HSE run on ordered MgS0.25Se0.75 in Cm, no. 8 finished: ΔE_f = -1.45 eV per atom
LDA run on δ′-niobium nitride finished: electronic DOS in a window of about ±0.2 eV centered on the Fermi energy = 0.202 states/eV per atom, avg. Fermi velocity v_F = 4.862 10⁵ m/s
PET-OMAD-S (machine-learned potential) run on LaAgCdSb2 in P3m1, no. 156 (remark: doubtful: the cell is unstable against strain in DFT) finished: elastic stiffness coefficient c11 = 89.14 GPa, elastic stiffness coefficient c12 = 47.23 GPa, elastic stiffness coefficient c13 = 36.19 GPa, elastic stiffness coefficient c33 = 76.61 GPa, elastic stiffness coefficient c44 = -7.11 GPa
HISS+SOC run on ordered MgS0.25Se0.5Te0.25 in R3m, no. 160 finished: calculated minimum direct energy gap = 2.417 eV, m_h* (harmonic average over directions) = 0.449 m_0
GGA-PBEsol run on MgCd2S3 in P3m1, no. 156, (0001) plane strained biaxially by -1% finished: ε(0) = 8.4
HSE06+D3(BJ) run on As4S3O in P1, +3% biaxial strain in the (001) plane, other dimensions held finished: calculated band-gap energy = 0.71 eV
GGA-PBEsol run on Fe2RuCo3Ga6 in C2/m, no. 12 finished: polycrystalline longitudinal elastic wave velocity v_l = 5.953 km s⁻¹, polycrystalline shear wave velocity = 3.221 km s⁻¹, elastic-constant Debye temperature T_D = 469.5 K
LDA run on BN (boron nitride) in F-43m, no. 216, +1.5% shear deformation between [110] and [001] finished: energy difference ΔE with respect to the unstrained lattice = 1.916 meV atom⁻¹, shear stress = 7.170 GPa
HSE06+BSE run on ordered MgSe0.5Te0.5 in I-42d, no. 122, under biaxial strain of +2.4% in the (001) plane, other dimensions fixed finished: n(589 nm) with excitonic effects = 2.615
MACE-MPA-0 (machine-learned potential) run on ZrCuAl in P6_3/mmc, no. 194 (remark: without LO-TO splitting) finished: highest Γ-point phonon frequency = 310 1/cm
r²SCAN run on Al2NP in P-4m2, no. 115, ε = -2.4% along [100], all other strain components zero finished: energy difference ΔE with respect to the unstrained lattice = 6.464 meV atom⁻¹, uniaxial stress (tension positive) = -5.997 GPa
PET-OMat-S (machine-learned potential) run on MgSbSe2I in C2/m finished: ΔE_f = -0.73 eV per atom